Computed values

Al7RhNi6Ag2 (space group I-42m) by DFT-r2SCAN (remark: doubtful: it includes the strain energy of another functional's geometry) -> E_form -0.40 eV/atom
TiNi8 (space group No. 139) by SevenNet-0 (machine-learned potential) -> bulk modulus 201 GPa
CsRbHg2 (space group No. 2) by DFT-r2SCAN -> near-Fermi-level density of states (DOS, window half-width ≈ 0.4 eV) 0.646 states/eV per atom, enthalpy of mixing ΔH_mix from the P-1 end members CsHg and RbHg 3.045 meV/atom
AgNCO (space group R-3) by DFT-HSE06 -> unit-cell parameter c 5.760 angstrom [experiment: a = 15.427, c = 5.726 Å (trigonal, single crystal, X-ray diffraction)]
L12 MnNi3 (space group No. 221), Pt substituting for Ni (Pt_Ni), 1 in every 24 substituted by DFT-r2SCAN -> near-Fermi-level density of states (DOS, window half-width ≈ 0.4 eV) 0.661 states/eV per atom, degree of spin polarisation around EF -25.39 %, net spin magnetic moment per cell 43.97 μB, maximum atom-resolved spin moment 3.641 μB
Cd4HgS4Se (100) (space group No. 44), 8.3 Å thick by DFT-HSE06 -> VBM depth below vacuum 6.29 eV
Ag3AsS4 (space group Pmn21) by B1WC -> calculated largest Eg near the Fermi energy 1.511 eV, calculated HOMO-LUMO gap 1.511 eV
ScZrSnC (space group P63mc), (11-20) surface, 5.0 Å film by DFT-HSE06 -> near-Fermi-level density of states (DOS, window half-width ≈ 0.2 eV) 0.490 states/eV per atom
CaIr4Zn8 (space group I4/mmm) by DFT-PBEsol -> bulk modulus 136 GPa
chalcopyrite copper indium disulfide, Ru substituting for In (Ru_In), 1 in every 8 substituted by PBEsol+DMFT -> largest paramagnetic-state d-shell local moment at long times 0.595 μB, largest instantaneous d-shell moment m_inst 1.569 μB
Ra2PdO3 (space group Immm), (001) surface, 13.5 Å film by DFT-HSE06 -> calculated E_gap 1.59 eV
Mn7Fe9 (space group No. 221) by DFT-r2SCAN (remark: doubtful) -> near-Fermi-level density of states (DOS, window half-width ≈ 0.4 eV) 1.162 states/eV per atom, degree of spin polarisation around EF -7.81 %, maximum atom-resolved spin moment 3.471 μB
K2LaReN4 (space group No. 82) by DFT-PBEsol (remark: doubtful: the cell is unstable against strain in DFT) -> single-crystal elastic constant C11 84.85 GPa, single-crystal elastic constant C12 34.33 GPa, single-crystal elastic constant C13 40.15 GPa, single-crystal elastic constant C33 33.71 GPa, single-crystal elastic constant C44 -10.33 GPa
HfZr2Ti5N4 (space group No. 25), O substituting for N (O_N) (next to 1 Hf and 5 Ti), 1 in every 12 substituted by DFT-HSE06 -> substitution energy -1.40 eV
Ti3TaC (space group No. 12), N substituting for C (N_C), 1 in every 6 substituted by DFT-HSE06 -> near-Fermi-level density of states (DOS, window half-width ≈ 0.4 eV) 0.619 states/eV per atom
Mg2AgGeTe4 (space group No. 121), Ga substituting for Ge (Ga_Ge), 1 in every 5 substituted by DFT-PBEsol -> near-Fermi-level density of states (DOS, window half-width ≈ 0.4 eV) 0.245 states/eV per atom
Ti2IrRhNi2Al2 (space group P-4m2), Nb substituting for Ti, 1 in 8 by DFT-r2SCAN -> lattice parameter a 4.251 angstrom, unit-cell parameter c 5.996 angstrom, average distance from the dopant site to its 8 nearest neighbors 2.628 angstrom, atomic volume change ΔΩ/Ω0 0.807 %
Mg4SnTe4Se (space group No. 8) by PET-OMat-S (machine-learned potential) -> bulk modulus 30 GPa
Lu4SnGeTe2 (space group No. 82) by HISS+SOC -> calculated E_gap 0.87 eV
VMoRu (100) (space group No. 129), 6.0 Å thick by BEEF-vdW -> work function Φ 4.11 eV
D019 Ti3In (space group No. 194), Nb substituting for In (Nb_In), 1 in every 6 substituted by OFR2 -> near-Fermi-level density of states (DOS, window half-width ≈ 0.4 eV) 1.187 states/eV per atom
CaFe2Si2 (101) (space group No. 139), 10.8 Å thick by DFT-PBEsol -> near-Fermi-level density of states (DOS, window half-width ≈ 0.2 eV) 0.735 states/eV per atom, degree of spin polarisation around EF -26.56 %, maximum atom-resolved spin moment 1.366 μB
InAl2NAs2 (11-20) (space group No. 156), 3.9 Å thick by DFT-r2SCAN -> EA 3.49 eV
YSc2Al2N5 (space group No. 12) by DFT-r2SCAN -> density 4.610 g/cm^3, ⟨dNN⟩ 2.135 angstrom, lattice parameter a 5.422 angstrom, unit-cell parameter b 15.74 angstrom, unit-cell parameter c 5.415 angstrom, lattice parameter β (conventional cell) 109.2 deg